r2SCAN meta-GGA predicts that NdAlH6 (space group R-3m) has a mean Bader charge (Nd) of 1.95 e, a mean Bader charge (Al) of 2.36 e and a mean Bader charge (H) of -0.72 e.
r2SCAN meta-GGA predicts that Bi3Ga2Au4 (space group C2/m) has an elastic constant (C11) of 96.4 GPa, an elastic constant (C12) of 76.9 GPa, an elastic constant (C13) of 47.9 GPa, an elastic constant (C22) of 94.9 GPa, an elastic constant (C23) of 47.6 GPa and an elastic constant (C33) of 104 GPa.
r2SCAN meta-GGA predicts that Hf4PdZn3 (space group P4/mmm) has an absorption of a small sphere in water (400 to 700 nm) of 16 μm²/μm³ and an absorption of a small sphere in water (700 to 1350 nm) of 4.4 μm²/μm³.
r2SCAN meta-GGA gives ZnNd2BaO5 (space group I4/mcm) an electron density of states mass of 0.84 m_e, an effective density of conduction states at 300 K of 1.9e+19 per cm³, a distance to the next conduction band of 0.96 eV, a hole mass of 1.5 m_e, a hole density of states mass of 2.5 m_e and an effective density of valence states at 300 K of 1e+20 per cm³.
r2SCAN meta-GGA gives RbCuMnSe2 (space group I-4m2) a nearest neighbours (Cu–Se) of 2.52 Å, a nearest neighbours (Mn–Se) of 2.52 Å and a nearest neighbours (Rb–Se) of 3.58 Å.
r2SCAN+rVV10 predicts that Np2NaCs3Te6 (space group C2/m) has a volume of 40.1 Å³ per atom.
r2SCAN meta-GGA predicts that Sr2Pd4InGa3 (space group P-4m2) (remark: metallic, and in good metals electrons carry most of the heat) has a bulk over shear modulus of 4.16, a longitudinal sound speed of 3.87 km/s, a transverse sound speed of 1.65 km/s, a mean sound speed of 1.87 km/s, a Debye temperature of 202 K and a minimum lattice thermal conductivity of 0.53 W/(m K).
r2SCAN + spin-orbit coupling gives CdAgCl3 (space group C2/m) a valence spin splitting of 0.00 meV, a valence spin splitting coefficient α of 0.00 eV Å, a conduction spin splitting of 0.00 meV and a conduction spin splitting coefficient α of 0.00 eV Å.
r2SCAN meta-GGA predicts that La2PdAu (space group Amm2) has a plasma frequency of 4.30 eV, a rms Fermi velocity of 4.43 ×10⁵ m/s, a resistivity times mean free path of 12.8 ×10⁻¹⁶ Ω m², a lowest plasma frequency of 3.98 eV, a highest plasma frequency of 4.67 eV and a resistivity times mean free path along best axis of 11.0 ×10⁻¹⁶ Ω m².
r2SCAN meta-GGA predicts that Au4Ag4Sr3 (space group Immm) has a mean Bader basin volume (Sr) of 19.5 Å³, a mean Bader basin volume (Ag) of 23.7 Å³ and a mean Bader basin volume (Au) of 29.2 Å³.
r2SCAN meta-GGA predicts that La6Pd5Ag (space group Immm) has a resistivity times mean free path along worst axis of 14.3 ×10⁻¹⁶ Ω m².
r2SCAN meta-GGA predicts that TiVW4 (space group C2/m) has an electrons per atom (filled shells, Ti 3d) of 2.9, a band centre from the Fermi level (filled shells, Ti 3d) of -1.73 eV, an electrons per atom (filled shells, V 3d) of 3.9, a band centre from the Fermi level (filled shells, V 3d) of -1.53 eV, an electrons per atom (filled shells, W 5d) of 5.0 and a band centre from the Fermi level (filled shells, W 5d) of -2.45 eV.